orthorhombic SrPdZn (Pnma, #62)
functional: optB88-vdW
remark: doubtful: it includes the strain energy of another functional's geometry
E_f: -0.65 eV/atom